Compound & Symmetry & System & Method & Volume [Å³/atom] \\
\hline
MoWSe$_4$ & P3m1 & - & rVV10 & 21.1 \\
In12P6BiSb4As & Cm & - & MACE-MPA-0 (machine-learned potential) & 30.9 \\
InBP$_2$ & P3m1 & - & PET-OMat-S (machine-learned potential) & 18.1 \\
CoRuSi$_2$ & P2$_1$ & - & MACE-MPA-0 (machine-learned potential) & 12.1 \\
Ni$_3$CoGe$_4$ & Pm & -1% uniaxial strain along [001] & PET-OMat-S (machine-learned potential) & 13.5 \\
BeCdMg$_2$S$_4$ & Cm & - & PBEsol & 20.7 \\
Al$_3$Co & Pm$\bar{3}$m & -1.2% uniaxial strain along [111] & PBEsol & 13.2 \\
FeTeS & P2$_1$/c & - & PET-OMAD-S (machine-learned potential) & 16.7 \\
AlB5N6 & Cm & +0.8% biaxial strain in the (001) plane & LDA & 6.6 \\
CoRhRu$_2$ & Pmm2 & - & PBEsol & 12.7 \\
Bi$_4$ZrGd & Pnnm & - & PBE+U & 29.8 \\
Al$_6$Cu$_2$PdMn$_3$ & P2/m & at 4.5 GPa & PET-OMat-S (machine-learned potential) & 13.0 \\